Calculated properties

Task: estimate the r²SCAN result for MgSc2O4 [No. 227].
Answer: 1D u_rms(Mg) at 0 K 0.050 angstrom, 1D u_rms(Sc) at 0 K 0.040 angstrom and 1D u_rms(O) at 0 K 0.052 angstrom

Task: estimate the r²SCAN result for Cs2TiGe3O9 [No. 176].
Answer: 1D u_rms(Cs) at 0 K 0.044 angstrom, 1D u_rms(Ti) at 0 K 0.040 angstrom, 1D u_rms(Ge) at 0 K 0.036 angstrom and 1D u_rms(O) at 0 K 0.063 angstrom

Task: estimate the r²SCAN result for Cu4TiTe4 [I-42m].
Answer: 1D u_rms(Cu) at 0 K 0.050 angstrom, 1D u_rms(Ti) at 0 K 0.042 angstrom and 1D u_rms(Te) at 0 K 0.038 angstrom

Task: estimate the r²SCAN result for LiEuPS4 [No. 142].
Answer: 1D u_rms(Li) at 0 K 0.098 angstrom, 1D u_rms(Eu) at 0 K 0.042 angstrom, 1D u_rms(P) at 0 K 0.048 angstrom and 1D u_rms(S) at 0 K 0.058 angstrom

Task: estimate the r2SCAN+U result for angelellite (Fe4O3(AsO4)2).
Answer: 1D u_rms(Fe) at 0 K 0.040 angstrom, 1D u_rms(As) at 0 K 0.034 angstrom and 1D u_rms(O) at 0 K 0.056 angstrom

Q: What does r²SCAN give for Sr4PdO6 [No. 167]?
A: The 1D u_rms(Sr) at 0 K is 0.039 angstrom, the 1D u_rms(Pd) at 0 K is 0.030 angstrom and the 1D u_rms(O) at 0 K is 0.058 angstrom.

Q: What does r²SCAN give for GeS2 [I-42d]?
A: The 1D u_rms(Ge) at 0 K is 0.043 angstrom and the 1D u_rms(S) at 0 K is 0.057 angstrom.

Task: estimate the r²SCAN result for WFeB [No. 62].
Answer: 1D u_rms(W) at 0 K 0.026 angstrom, 1D u_rms(Fe) at 0 K 0.035 angstrom and 1D u_rms(B) at 0 K 0.056 angstrom

Q: What does r²SCAN give for Na2PtTeO6 [P-31c]?
A: The 1D u_rms(Na) at 0 K is 0.062 angstrom, the 1D u_rms(Pt) at 0 K is 0.027 angstrom, the 1D u_rms(Te) at 0 K is 0.029 angstrom and the 1D u_rms(O) at 0 K is 0.054 angstrom.

Task: estimate the r²SCAN result for La3AgSiS7 [No. 173].
Answer: 1D u_rms(Ag) at 0 K 0.043 angstrom, 1D u_rms(La) at 0 K 0.037 angstrom, 1D u_rms(Si) at 0 K 0.048 angstrom and 1D u_rms(S) at 0 K 0.052 angstrom

Q: What does r²SCAN give for AgCuAl2O4 [No. 187]?
A: The 1D u_rms(Ag) at 0 K is 0.036 angstrom, the 1D u_rms(Cu) at 0 K is 0.045 angstrom, the 1D u_rms(Al) at 0 K is 0.042 angstrom and the 1D u_rms(O) at 0 K is 0.048 angstrom.

Q: What does r²SCAN give for La6TaO12 [No. 148]?
A: The 1D u_rms(La) at 0 K is 0.034 angstrom, the 1D u_rms(Ta) at 0 K is 0.029 angstrom and the 1D u_rms(O) at 0 K is 0.061 angstrom.

Q: What does r2SCAN+rVV10 give for CrMoS4 [P-6m2]?
A: The 1D u_rms(Cr) at 0 K is 0.040 angstrom, the 1D u_rms(Mo) at 0 K is 0.032 angstrom and the 1D u_rms(S) at 0 K is 0.046 angstrom.

Task: estimate the r2SCAN+rVV10 result for ZrTeSeS [P21/m].
Answer: 1D u_rms(Zr) at 0 K 0.038 angstrom, 1D u_rms(Te) at 0 K 0.040 angstrom, 1D u_rms(Se) at 0 K 0.044 angstrom and 1D u_rms(S) at 0 K 0.049 angstrom

Q: What does r²SCAN give for K2Na2CeO4 [No. 12]?
A: The 1D u_rms(K) at 0 K is 0.059 angstrom, the 1D u_rms(Na) at 0 K is 0.062 angstrom, the 1D u_rms(Ce) at 0 K is 0.033 angstrom and the 1D u_rms(O) at 0 K is 0.063 angstrom.

Task: estimate the r²SCAN result for Y3AlVS7 [No. 173].
Answer: 1D u_rms(Y) at 0 K 0.041 angstrom, 1D u_rms(Al) at 0 K 0.050 angstrom, 1D u_rms(V) at 0 K 0.043 angstrom and 1D u_rms(S) at 0 K 0.050 angstrom

Q: What does r2SCAN+rVV10 give for Ba4As2S [No. 122]?
A: The 1D u_rms(Ba) at 0 K is 0.042 angstrom, the 1D u_rms(As) at 0 K is 0.047 angstrom and the 1D u_rms(S) at 0 K is 0.063 angstrom.

Q: What does r²SCAN give for LiSr4Si4N8F [No. 104]?
A: The 1D u_rms(Li) at 0 K is 0.080 angstrom, the 1D u_rms(Sr) at 0 K is 0.039 angstrom, the 1D u_rms(Si) at 0 K is 0.038 angstrom, the 1D u_rms(N) at 0 K is 0.055 angstrom and the 1D u_rms(F) at 0 K is 0.063 angstrom.

Task: estimate the r²SCAN result for YZn3N3 [No. 194].
Answer: 1D u_rms(Y) at 0 K 0.034 angstrom, 1D u_rms(Zn) at 0 K 0.043 angstrom and 1D u_rms(N) at 0 K 0.054 angstrom

Task: estimate the r²SCAN result for ordered Cu3Ta0.5Nb0.5Se4 [No. 216].
Answer: 1D u_rms(Cu) at 0 K 0.050 angstrom, 1D u_rms(Ta) at 0 K 0.030 angstrom, 1D u_rms(Nb) at 0 K 0.034 angstrom and 1D u_rms(Se) at 0 K 0.042 angstrom

Task: estimate the r²SCAN result for CsHSO4 [No. 14].
Answer: 1D u_rms(Cs) at 0 K 0.050 angstrom, 1D u_rms(H) at 0 K 0.129 angstrom, 1D u_rms(S) at 0 K 0.053 angstrom and 1D u_rms(O) at 0 K 0.079 angstrom

Task: estimate the r²SCAN result for Mg2ZnF6 [No. 164].
Answer: 1D u_rms(Mg) at 0 K 0.052 angstrom, 1D u_rms(Zn) at 0 K 0.043 angstrom and 1D u_rms(F) at 0 K 0.059 angstrom

Q: What does r²SCAN give for Li2SrSnS4 [No. 121]?
A: The 1D u_rms(Li) at 0 K is 0.096 angstrom, the 1D u_rms(Sr) at 0 K is 0.047 angstrom, the 1D u_rms(Sn) at 0 K is 0.038 angstrom and the 1D u_rms(S) at 0 K is 0.056 angstrom.

Task: estimate the r²SCAN result for Sr3Al4O9 [No. 2].
Answer: 1D u_rms(Sr) at 0 K 0.041 angstrom, 1D u_rms(Al) at 0 K 0.044 angstrom and 1D u_rms(O) at 0 K 0.059 angstrom

Q: What does r²SCAN give for double perovskite La2ZnIrO6?
A: The 1D u_rms(La) at 0 K is 0.034 angstrom, the 1D u_rms(Zn) at 0 K is 0.041 angstrom, the 1D u_rms(Ir) at 0 K is 0.026 angstrom and the 1D u_rms(O) at 0 K is 0.058 angstrom.

Task: estimate the r²SCAN result for Na2Tm2B2TeO10 [P21/c].
Answer: 1D u_rms(Na) at 0 K 0.070 angstrom, 1D u_rms(Tm) at 0 K 0.029 angstrom, 1D u_rms(B) at 0 K 0.052 angstrom, 1D u_rms(Te) at 0 K 0.028 angstrom and 1D u_rms(O) at 0 K 0.056 angstrom

Task: estimate the r²SCAN result for Ti2Ru3Sb2 [No. 160].
Answer: 1D u_rms(Ti) at 0 K 0.041 angstrom, 1D u_rms(Ru) at 0 K 0.032 angstrom and 1D u_rms(Sb) at 0 K 0.031 angstrom

Q: What does r²SCAN give for TaMnCoAl [No. 216]?
A: The 1D u_rms(Ta) at 0 K is 0.026 angstrom, the 1D u_rms(Mn) at 0 K is 0.035 angstrom, the 1D u_rms(Co) at 0 K is 0.036 angstrom and the 1D u_rms(Al) at 0 K is 0.045 angstrom.

Task: estimate the r²SCAN result for Lu7YO12 [No. 24].
Answer: 1D u_rms(Lu) at 0 K 0.029 angstrom, 1D u_rms(Y) at 0 K 0.033 angstrom and 1D u_rms(O) at 0 K 0.053 angstrom